First-principles data

| compound | symmetry | case | theory | remark | result |
|---|---|---|---|---|---|
| SnSi7 (tin silicide) | P3m1, No. 156 | +2% (0001) biaxial strain | r2SCAN meta-GGA | - | energy relative to the unstrained cell 10.62 meV/atom; mean in-plane stress, positive in tension 3.830 GPa |
| W-Mo compound W4Mo3 | Fmmm, No. 69 | -0.5% (001) biaxial strain | PET-OMat-S (machine-learned potential) | - | energy relative to the unstrained cell 1.149 meV/atom; mean in-plane stress, positive in tension -2.370 GPa |
| Sc2GaN3 (scandium gallium nitride) | I4/mmm, No. 139 | uniaxial strain ε = -2.4% along [001] | DFT (PBEsol) | - | energy relative to the unstrained cell 6.173 meV/atom; uniaxial stress, positive in tension -7.754 GPa |
| Ru-Ir compound RuIr | P-6m2, No. 187 | +0.5% (10-10) biaxial strain | PET-OMat-S (machine-learned potential) | - | energy relative to the unstrained cell 1.377 meV/atom; mean in-plane stress, positive in tension 3.055 GPa |
| CdZn2S2Se | P3m1, No. 156 | +2.4% (0001) biaxial strain | Stillinger-Weber (force field) | - | energy relative to the unstrained cell 10.98 meV/atom; mean in-plane stress, positive in tension 3.279 GPa |
| Ti4NbN5 (titanium niobium nitride) | I4/m, No. 87 | -3% (001) biaxial strain | DFT (PBE) | - | energy relative to the unstrained cell 42.03 meV/atom; mean in-plane stress, positive in tension -24.61 GPa |
| SnSi5Ge6 | P3m1, No. 156 | +3% biaxial strain parallel to (0001), zero out-of-plane strain | r2SCAN meta-GGA | - | energy relative to the unstrained cell 22.67 meV/atom; mean in-plane stress, positive in tension 5.087 GPa |
| TiMo2SnS8 (titanium molybdenum tin sulfide) | C2/m, No. 12 | uniaxial strain ε = +1.5% along [100] | MACE-MPA-0 (machine-learned potential) | - | energy relative to the unstrained cell 1.023 meV/atom; uniaxial stress, positive in tension 1.068 GPa |
| ScGe2NbO6 | Amm2 | -2% biaxial strain in the (001) plane | DFT (PBEsol) | - | energy relative to the unstrained cell 6.966 meV/atom; mean in-plane stress, positive in tension -4.215 GPa |
| SnWO5 (tin tungsten oxide) | Pmn21, No. 31 | -3% (001) biaxial strain | SevenNet-0 (machine-learned potential) | doubtful | energy relative to the unstrained cell 26.93 meV/atom; mean in-plane stress, positive in tension -10.14 GPa |
| rock salt CrN | - | -3% axial strain along [111] at fixed cross-section | SevenNet-0 (machine-learned potential) | not the ground state | energy relative to the unstrained cell 2.078 meV/atom; uniaxial stress, positive in tension -1.740 GPa |
| Si4GeC3 | Cm | -0.75% uniaxial strain along [010] | MACE-MPA-0 (machine-learned potential) | - | energy relative to the unstrained cell 0.516 meV/atom; uniaxial stress, positive in tension -1.704 GPa |
| LaB6 (lanthanum boride) | Pm-3m, No. 221 | -1.5% (001) biaxial strain | PET-OMat-S (machine-learned potential) | - | energy relative to the unstrained cell 6.878 meV/atom; mean in-plane stress, positive in tension -7.544 GPa |
| WGeSi | I4mm | +1.5% biaxial strain in the (001) plane, other dimensions held | PET-OMAD-S (machine-learned potential) | - | energy relative to the unstrained cell 9.147 meV/atom; mean in-plane stress, positive in tension 6.686 GPa |
| NbHf3O8 | P2/m | +3% uniaxial strain along [010] | DFT (PBE) | - | energy relative to the unstrained cell 11.02 meV/atom; uniaxial stress, positive in tension 9.349 GPa |
| SbNb2AsO10 | Pm, No. 6 | +1.2% (001) biaxial strain | PET-OMAD-S (machine-learned potential) | - | energy relative to the unstrained cell 3.020 meV/atom; mean in-plane stress, positive in tension 3.254 GPa |
| Pb8S2Se3Te3 | Pmm2 | -1% uniaxial strain along [001] | GFN1-xTB (tight binding) | - | energy relative to the unstrained cell 0.559 meV/atom; uniaxial stress, positive in tension -0.657 GPa |
| AlCu | R-3m | +2.4% uniaxial strain along [0001] | PET-OMat-S (machine-learned potential) | - | energy relative to the unstrained cell 5.741 meV/atom; uniaxial stress, positive in tension 5.278 GPa |
| Ni-Cu-Sn compound Ni2CuSn | Fm-3m, No. 225 | uniaxial strain ε = -2.4% along [111] | PET-MAD-S 1.6 (machine-learned potential) | - | energy relative to the unstrained cell 6.013 meV/atom; uniaxial stress, positive in tension -6.490 GPa |
| ZrTiSi4 | Pmmn | +1% biaxial strain in the (010) plane | SevenNet-0 (machine-learned potential) | - | energy relative to the unstrained cell 1.404 meV/atom; mean in-plane stress, positive in tension 1.453 GPa |
| Al4PSbAs2 | I-4, No. 82 | +2.4% biaxial strain parallel to (001), zero out-of-plane strain | GFN1-xTB (tight binding) | - | energy relative to the unstrained cell 11.31 meV/atom; mean in-plane stress, positive in tension 3.129 GPa |
| HfTi3O8 | C222 | +1.5% biaxial strain in the (010) plane | GFN1-xTB (tight binding) | - | energy relative to the unstrained cell 2.842 meV/atom; mean in-plane stress, positive in tension 2.862 GPa |
| Ga4Al2P3As3 | P3m1, No. 156 | +1% axial strain along [11-20] at fixed cross-section | PET-OMat-S+D3(BJ) (machine-learned potential) | - | energy relative to the unstrained cell 0.864 meV/atom; uniaxial stress, positive in tension 1.295 GPa |
| NiO2 (nickel oxide) | Fd-3m, No. 227 | -3% (001) biaxial strain | DFT (PBE) | - | energy relative to the unstrained cell 9.980 meV/atom; mean in-plane stress, positive in tension -4.906 GPa |